Calculated properties

EAM (force field) gives FeNi6Pd2 [C2/m] a volume of 12.0 Å³ per atom.
PBEsol predicts that Al5As4Ga3Sb4 [Cm] has a bulk modulus of 55 GPa.